DFT results

crystal & method & ΔSr(T = 298 K, P = 1 bar) [J/(mol K)] & zero-point energy correction to the reaction enthalpy [kJ mol⁻¹] \\
\hline
the gas-phase silylation TiBr4 + SiHCl3 → Ti(SiCl3)Br3 + HBr & ωB97X-D3(BJ) & -11.0 & -7.8 \\
TiF4 + SiH2 → Ti(SiH2F)F3 (insertion, gas phase) & ωB97X-D3(BJ) & -124.2 & 14.8 \\
gas-phase protolysis Mo(CH2CHCH2)Cp(CO)2 + N2H4 → Mo(CH2CHCH2)(NH2NH)(CO)2 + CpH & ωB97X-D3(BJ) & 24.2 & -6.1 \\
abstraction reaction SiH2I2 + SiH3 → SiH2I + SiH3I in the gas phase & ωB97X-D3(BJ) & 10.7 & 3.0 \\